Rh (space group Fm3̄m, no. 225), freestanding (111) thin film (t = 3.08 nm), 14-atomic-layer slab, ordered H adsorption on the top side at 8 × 10¹⁴ atoms/cm², conduction along [101̄] at 300 K, site-projected within atomic spheres | DFT (r2SCAN) (remark: magnetic here, unlike the bulk, perhaps spuriously; functionals differ widely on its moments) | fraction of the ballistic conductance carried by surface states (more than 75% of their weight within 5 Å of the surface): 1 %